| Compound | Space group | Method | Result |
|---|---|---|---|
| Sc2PdPt | No. 225 | r²SCAN | formation enthalpy -1.1 eV per atom |
| CaRhH7 | No. 44 | r²SCAN | Raman efficiency of the most intense line between 1800 and 2800 cm⁻¹ 504.0 10⁻⁹ per cm and steradian |